Simulation summary

When ScZr2TiO (P4/mmm) is calculated with r2SCAN meta-GGA, the ħω_p is 2.90 eV, the RMS Fermi velocity is 3.20 ×10⁵ m/s, the electrical resistivity times electron MFP is 19.2 ×10⁻¹⁶ Ω m², the smallest intraband plasma frequency is 2.53 eV, the largest intraband plasma frequency is 3.07 eV and the ρ × λ (best axis) is 17.4 ×10⁻¹⁶ Ω m².

We ran r2SCAN meta-GGA on Sc6Ge2SiTe3 (C2/m, no. 12) and found that its ħω_p is 2.18 eV, its RMS Fermi velocity is 5.59 ×10⁵ m/s, its electrical resistivity times electron MFP is 58.8 ×10⁻¹⁶ Ω m², its smallest intraband plasma frequency is 2.06 eV, its largest intraband plasma frequency is 2.26 eV and its ρ × λ (best axis) is 54.5 ×10⁻¹⁶ Ω m².

When Sc2Pt2Ga (Immm) is calculated with r2SCAN meta-GGA, the ħω_p is 4.25 eV, the RMS Fermi velocity is 4.96 ×10⁵ m/s, the electrical resistivity times electron MFP is 15.2 ×10⁻¹⁶ Ω m², the smallest intraband plasma frequency is 2.41 eV, the largest intraband plasma frequency is 5.58 eV and the ρ × λ (best axis) is 10.3 ×10⁻¹⁶ Ω m².

We ran r2SCAN meta-GGA on Sc2MgZn8 (Immm, no. 71) and found that its ħω_p is 4.09 eV, its RMS Fermi velocity is 5.35 ×10⁵ m/s, its electrical resistivity times electron MFP is 17.2 ×10⁻¹⁶ Ω m², its smallest intraband plasma frequency is 3.31 eV, its largest intraband plasma frequency is 4.72 eV and its ρ × λ (best axis) is 13.4 ×10⁻¹⁶ Ω m².

We ran r2SCAN meta-GGA on La2Co5Ga4 (Fmmm) and found that its ħω_p is 2.37 eV, its RMS Fermi velocity is 3.36 ×10⁵ m/s, its electrical resistivity times electron MFP is 31.9 ×10⁻¹⁶ Ω m², its smallest intraband plasma frequency is 2.21 eV, its largest intraband plasma frequency is 2.55 eV and its ρ × λ (best axis) is 28.7 ×10⁻¹⁶ Ω m².

When MoCrPd6 (P4/mmm, no. 123) is calculated with r2SCAN meta-GGA, the ħω_p is 3.31 eV, the RMS Fermi velocity is 4.13 ×10⁵ m/s, the electrical resistivity times electron MFP is 19.8 ×10⁻¹⁶ Ω m², the smallest intraband plasma frequency is 2.04 eV, the largest intraband plasma frequency is 3.79 eV and the ρ × λ (best axis) is 15.1 ×10⁻¹⁶ Ω m².

When TiCrAs (P-62m, no. 189) is calculated with r2SCAN meta-GGA, the ħω_p is 1.96 eV, the RMS Fermi velocity is 1.76 ×10⁵ m/s, the electrical resistivity times electron MFP is 26.7 ×10⁻¹⁶ Ω m², the smallest intraband plasma frequency is 1.57 eV, the largest intraband plasma frequency is 2.56 eV and the ρ × λ (best axis) is 16.7 ×10⁻¹⁶ Ω m².

When Sc4As3 (I-43d) is calculated with r2SCAN meta-GGA, the ħω_p is 1.50 eV, the RMS Fermi velocity is 1.65 ×10⁵ m/s, the electrical resistivity times electron MFP is 40.7 ×10⁻¹⁶ Ω m² and the charge-current spin polarization P_j is 25 %.

When PdPt2Be3 (P-3m1, no. 164) is calculated with r2SCAN meta-GGA, the ħω_p is 6.72 eV, the RMS Fermi velocity is 6.94 ×10⁵ m/s, the electrical resistivity times electron MFP is 9.67 ×10⁻¹⁶ Ω m², the smallest intraband plasma frequency is 6.69 eV, the largest intraband plasma frequency is 6.73 eV and the ρ × λ (best axis) is 9.39 ×10⁻¹⁶ Ω m².

We ran r2SCAN meta-GGA on La2Au4AlGe3 (P-4m2) and found that its ħω_p is 4.40 eV, its RMS Fermi velocity is 6.74 ×10⁵ m/s, its electrical resistivity times electron MFP is 18.2 ×10⁻¹⁶ Ω m², its smallest intraband plasma frequency is 3.46 eV, its largest intraband plasma frequency is 4.80 eV and its ρ × λ (best axis) is 15.4 ×10⁻¹⁶ Ω m².

We ran r2SCAN meta-GGA on BaSr2In4 (Immm) and found that its ħω_p is 3.57 eV, its RMS Fermi velocity is 5.84 ×10⁵ m/s, its electrical resistivity times electron MFP is 24.0 ×10⁻¹⁶ Ω m², its smallest intraband plasma frequency is 1.80 eV, its largest intraband plasma frequency is 5.24 eV and its ρ × λ (best axis) is 11.7 ×10⁻¹⁶ Ω m².

We ran r2SCAN meta-GGA on La3Ir4Si4 (Immm, no. 71) and found that its ħω_p is 2.87 eV, its RMS Fermi velocity is 3.47 ×10⁵ m/s, its electrical resistivity times electron MFP is 22.7 ×10⁻¹⁶ Ω m², its smallest intraband plasma frequency is 1.78 eV, its largest intraband plasma frequency is 3.47 eV and its ρ × λ (best axis) is 14.8 ×10⁻¹⁶ Ω m².